Computed values

Q: What does DFT (r2SCAN) give for the (1 1 0) surface of Ca2Ir3Al9 [Cmcm] (outermost layer Al, subsurface CaIr2Al5)?
A: The tensile surface stress τ averaged over in-plane directions is 2.3 N/m.

Task: estimate the DFT (r2SCAN) result for a random alloy of TaVO5 [C2/c].
Answer: E_form -2.74 eV/atom

Q: What does r2SCAN with HSE06 band edges give for a Si vacancy in MgCdSi2P4 [I-4] (2d position, fractional coordinates 0, 0.5, 0.75, optimal growth conditions for forming this defect) (remark: further charges may be stable)?
A: The formation energy E_f of the defect with charge +2 for a Fermi level at the top of the valence band is 0.69 eV, the formation energy E_f of the defect with charge +1 for a Fermi level at the top of the valence band is 1.53 eV, the formation energy E_f of the defect with charge 0 for a Fermi level at the top of the valence band is 2.46 eV, the formation energy E_f of the defect with charge -1 for a Fermi level at the top of the valence band is 4.48 eV, the formation energy E_f of the defect with charge -2 for a Fermi level at the top of the valence band is 6.70 eV and the formation energy E_f of the defect with charge -3 for a Fermi level at the top of the valence band is 8.51 eV.

Q: What does r2SCAN+rVV10 give for the (010) surface of SnGeS3 [P21/c] (ending in S over Sn)?
A: The surface energy per unit area is 0.27 J m⁻².

Q: What does r2SCAN+rVV10 give for BiInSeS2 [P21/m]?
A: The E_form is -0.50 eV/atom.

Q: What does hybrid DFT (HSE06) give for the (1 0 0) surface of monoclinic Gd2O3 (outermost layer a half layer of O, subsurface GdO, from the bulk band edges)?
A: The valence band maximum below the vacuum level is 6.94 eV.

Q: What does r2SCAN+rVV10 give for the (0 0 1) surface of C20H28N4NiO14 [P-1] (outermost layer H, subsurface H (out of CHO), HN (out of H2N), H (out of H2N), C, CO (out of CHO), H, H and C, from the bulk band edges)?
A: The valence band maximum below the vacuum level is 4.23 eV.

Q: What does DFT (r2SCAN) give for interstitial Ga (Ga_i) diffusion in 4H-SiC (singly positive)?
A: The ΔEm for migration in the (0 0 1) plane is 1.76 eV and the migration barrier ΔEm in all three dimensions (upper limit) is 2.56 eV.

Q: What does r2SCAN+U give for the (1 1 0) surface of Ba2TiVO6 [I4/mmm] (outermost layer TiVO4, subsurface Ba2O2, from the bulk band edges)?
A: The CBM depth below vacuum is 5.09 eV.

Task: estimate the hybrid DFT (HSE06) result for the (10-11) surface of PbNiF6 [R-3] (outermost layer a half layer of Ni, subsurface F, from the bulk band edges).
Answer: valence band maximum below the vacuum level 10.66 eV

Task: estimate the r2SCAN+rVV10 result for the (1 0 0) surface of BaAu2SbAs [P21/m] (outermost layer Sb, subsurface BaAuAs).
Answer: tensile surface stress τ averaged over in-plane directions 1.4 N/m

Task: estimate the DFT (r2SCAN) result for the (0 0 1) surface of Ag2TeO4 [C2/c] (outermost layer a half layer of Ag, subsurface O, from the bulk band edges).
Answer: CBM depth below vacuum 5.62 eV

Task: estimate the r2SCAN with HSE06 band edges result for H at an interstitial site in Ca3Al3NbSi2O14 [P321].
Answer: N_unpaired (q = +1) 0.00, N_unpaired (q = 0) 1 and N_unpaired (q = -1) 0.00

Task: estimate the DFT (r2SCAN) result for the (0 0 1) surface of Hf5B6 [Cmmm] (outermost layer Hf2B4, subsurface Hf3B2).
Answer: work function φ 4.27 eV

Task: estimate the r2SCAN+rVV10 result for the (0 0 1) surface of β-K2SO4-type Rb2ZnBr4 (outermost layer Rb, subsurface 2 Br).
Answer: surface energy per unit area 0.15 J m⁻²

Q: What does DFT (r2SCAN) give for a neutral Dy vacancy in Dy3Ni6Al2 [Im-3m] (Dy-rich conditions)?
A: The energy of formation is 3.39 eV.